compound, symmetry, system, functional, remark, result
RuB4, Pnnm, -2.4% uniaxial strain parallel to [100], PET-OMAD-S (machine-learned potential), -, "energy relative to the unstrained cell 3.866 meV/atom; uniaxial stress, positive in tension -5.926 GPa"
wurtzite ZnSe, -, "+2% biaxial strain parallel to (0001), zero out-of-plane strain", PBE+rVV10L, doubtful: it includes the strain energy of another functional's geometry, energy relative to the unstrained cell -6.218 meV/atom
NaNbO3, R3c, (0001)-plane biaxial strain: +2.4%, WC, -, "energy relative to the unstrained cell 9.818 meV/atom; mean in-plane stress, positive in tension 5.231 GPa"
Tl3SbTe3, R3m, +3% shear strain between [1-100] and [0001], PET-MAD-S 1.6 (machine-learned potential), -, energy relative to the unstrained cell 0.502 meV/atom; shear stress 0.143 GPa